Compound & Symmetry & Case & Theory & Remark & Result \\
\hline
ZrTiGe₂ & Pmma & biaxial ε∥ = -1%, (001) plane & PBE & - & volume 17.7 Å³ per atom \\
CdZnSe₂ & P3m1 & biaxial ε∥ = +1%, (0001) plane & PET-MAD-S 1.6 (machine-learned potential) & - & lowest optical phonon at the zone centre (negative if imaginary) 45.19 cm⁻¹ \\
Zn₃PAs & Cmme & 4 GPa & PBEsol & - & density of states within about 0.2 eV of the Fermi level 0.183 states/eV per atom \\
InPS₄ & I4̄ & +2% uniaxial deformation along [100] & PBE & - & energy relative to the unstrained cell 0.580 meV/atom; uniaxial stress, positive in tension 0.408 GPa \\
Mo₃WS₈ & Imm2 & +0.75% uniaxial deformation along [001] & PBE+D3(BJ) & - & lattice constant a 3.145 Å; lattice constant b 24.14 Å; lattice constant c 5.497 Å; density 5.795 g/cm³; mean distance to the nearest neighbour 2.401 Å; shortest distance from S to its first shell of neighbours 2.399 Å \\
Pt₇Si₄ & P6̄m2 & - & PBE & - & volume 15.9 Å³ per atom \\
TiTaNb₂N₄ & P3m1 & - & r2SCAN+D3(BJ) & - & density of states within about 0.2 eV of the Fermi level 0.261 states/eV per atom \\
Pb₅HgS₆ & P6̄m2 & - & r2SCAN+SOC & - & volume 31.1 Å³ per atom \\
Ge2SbPTe5 & P3m1 & - & rev-vdW-DF2 & - & density 6.147 g/cm³; mean distance to the nearest neighbour 2.931 Å; lattice constant a 4.172 Å; lattice constant c 16.78 Å; mean distance from the P site to its 6 nearest neighbours 2.880 Å \\
ScZnAlO₄ & R3m & biaxial ε∥ = +2%, (0001) plane & PBEsol & - & lowest optical phonon at the zone centre (negative if imaginary) 109.4 cm⁻¹ \\
Li₃Te₄TaO₁₂ & P1 & biaxial ε∥ = -2.25%, (001) plane & PBE & - & hole mass (harmonic mean over directions) 2.916 m_e; energy relative to the unstrained cell 2.448 meV/atom; mean in-plane stress, positive in tension -1.035 GPa \\
ScPb₂NbO₆ & Pmm2 & - & PBEsol & - & longest distance from O to its first shell of neighbours 2.239 Å \\
Pb₂ZnS₃ & P3m1 & - & PBE & - & density 5.409 g/cm³; mean distance to the nearest neighbour 2.583 Å; lattice constant a 4.000 Å; lattice constant c 12.76 Å; mean distance from the Pb site to its 4 nearest neighbours 2.895 Å \\
TiW2NbSi4 & Pmm2 & - & rVV10 & doubtful: it includes the strain energy of another functional's geometry & formation energy -0.13 eV per atom \\
Ru₂CoNi & P2/m & - & SevenNet-l3i5 (machine-learned potential) & - & shear modulus (Hill average) 70.03 GPa; Young's modulus (Hill average) 190.5 GPa; Poisson's ratio (Hill average) 0.360; longitudinal speed of sound in a polycrystal 5.530 km/s; transverse speed of sound in a polycrystal 2.583 km/s; elastic Debye temperature 371.6 K \\
Al₃Ga₃WO₁₂ & R3 & 6 GPa & LDA & - & volume 9.1 Å³ per atom \\
PbCdSSe & R3m & - & r2SCAN+rVV10 & - & formation energy -0.65 eV per atom \\
W₃Mo₅N₈ & Cm & biaxial ε∥ = +1%, (001) plane & r2SCAN & - & computed band gap 0.00 eV \\
In₂PAs & R3m & - & PBE0 & - & computed smallest direct gap 1.214 eV \\
SrSn₂Si₂ & P3̄m1 & - & PBEsol & - & density of states within about 0.2 eV of the Fermi level 0.261 states/eV per atom \\
MgY2NiLi & Cmmm & - & PBEsol & - & volume 22.5 Å³ per atom \\
GeSiO₄ & P6₃ & +3% uniaxial deformation along [0001] & PET-OMAD-S (machine-learned potential) & - & volume 16.8 Å³ per atom \\
Si₂CGe & P3m1 & - & r2SCAN & - & density of states within about 0.4 eV of the Fermi level 0.152 states/eV per atom \\
AgTaS3 & R3c & - & r2SCAN & - & lowest optical phonon at the zone centre (negative if imaginary) 38.08 cm⁻¹ \\